First-principles data

[PBE] fluorite-type NiSi2: elastic constant C44 = 70.84 GPa
[PBEsol] monoclinic HfTi2SiO8 (space group No. 6), +3% uniaxial deformation along [010]: atomic volume = 10.3 A^3/atom
[r²SCAN] tetragonal PtZnSeTe (space group No. 123), +1.2% uniaxial deformation along [110]: density of states within about 0.2 eV of the Fermi energy = 0.284 states/eV per atom, mean Fermi speed = 11.02 10⁵ m/s, strain energy = 1.623 meV/atom, uniaxial stress (tension positive) = 2.042 GPa
[BLYP] TiSTe, isolated sheet, uniaxial strain of +3% parallel to the shortest primitive vector (remark: doubtful): electron affinity χ = 4.64 eV